First-principles data

Task: estimate the SOGGA result for Ta3Ir4Ti (space group P4/mmm).
Answer: enthalpy of formation -0.65 eV atom⁻¹

Task: estimate the PBEsol result for Cu₈In₃Sn (space group R3m).
Answer: enthalpy of formation -0.02 eV atom⁻¹